First-principles data

Within optB88-vdW on rev-vdW-DF2 geometries, an ordered monolayer of the alcohol C10H5F17O (R-OH → RO* + ½ H2, R = 1H,1H,2H,2H-perfluorodecyl) on bare Cu(100) surface (molecular coverage 2.63 nm⁻², 1 per periodic cell) (remark: this kind of calculation missed its lab check; such changes were mostly too negative; noisy by about 0.05 eV) is found to have a change in work function on coating of -0.24 eV.
An ordered monolayer of the alkyne C12H5F17 (R-C≡CH → RCC* + ½ H2, R = 1H,1H,2H,2H-perfluorodecyl) on bare Pt(111) (3.75 molecules per nm², 1 per cell) was studied in r2SCAN+rVV10 on rev-vdW-DF2 geometries (remark: this kind of calculation missed its lab check; such changes were mostly too negative), where its change in work function on coating equals -0.52 eV.
Within rev-vdW-DF2, an ordered monolayer of the carboxylic acid C8H8O2 (R-COOH → RCOO* + H*, R = benzyl, H* on a surface anion) on bare monoclinic HfO2(001) (2.53 molecules per nm², 2 per cell) (remark: this kind of calculation missed its lab check; such changes were mostly too negative; the surface may rebuild to a lower form; includes a rearrangement of the surface) is found to have a change in work function on coating (the step in the vacuum level, with no band bending) of -1.52 eV.
An ordered monolayer of the sulfonic acid C8H18O3S (R-SO3H → RSO3* + ½ H2, R = octyl) on bare Ta(110) surface (molecular coverage 5.21 nm⁻², 2 per periodic cell) was studied in optB88-vdW on rev-vdW-DF2 geometries (remark: this kind of calculation missed its lab check; such changes were mostly too negative; noisy by about 0.05 eV), where its change in work function on coating equals -2.65 eV.
Within BEEF-vdW on rev-vdW-DF2 geometries, an ordered monolayer of the carboxylic acid C5H10O2 (R-COOH → RCOO* + ½ H2, R = butyl) on bare CoSi2(111), ending in a Si-Co-Si trilayer (molecular coverage 3.28 nm⁻², 2 per periodic cell) (remark: this kind of calculation missed its lab check; such changes were mostly too negative) is found to have a change in work function on coating of -2.11 eV.
An ordered monolayer of the amine C18H39N (R-NH2 → RNH2*, R = octadecyl) on bare Al(111) surface (molecular coverage 3.63 nm⁻², 1 per periodic cell) was studied in optB88-vdW on rev-vdW-DF2 geometries (remark: this kind of calculation missed its lab check; such changes were mostly too negative; noisy by about 0.05 eV; a thicker slab binds a little more weakly), where its change in work function on coating equals -2.37 eV.
An ordered monolayer of the phosphonic acid C11H25O3P (R-PO(OH)2 → RPO3H* + H*, R = undecyl, H* on a surface anion) on bare ZnO(101̄0) in the wurtzite structure (molecular coverage 3.98 nm⁻², 2 per periodic cell) was studied in rev-vdW-DF2 (remark: this kind of calculation missed its lab check; such changes were mostly too negative; a proton has passed between the heads, so the equation gives their average form), where its change in work function on coating (the step in the vacuum level, with no band bending) equals -0.28 eV.
Within BEEF-vdW on rev-vdW-DF2 geometries, an ordered monolayer of the carboxylic acid C11H5F17O2 (R-COOH → RCOO* + ½ H2, R = 1H,1H,2H,2H-perfluorodecyl) on bare Pd(111) (3.05 molecules per nm², 1 per cell) (remark: this kind of calculation missed its lab check; r2SCAN+rVV10's magnetism here may be an artefact; such changes were mostly too negative) is found to have a change in work function on coating of 0.78 eV.